DFT results

Formula, Symmetry, System, Method, Calculated lowest direct bandgap [eV], expt.
Sr2CdGe2OS6, P-421m, on the r2SCAN structure, an optimally tuned hybrid with spin-orbit coupling, 4.55, band gap 3.13 eV (tetragonal)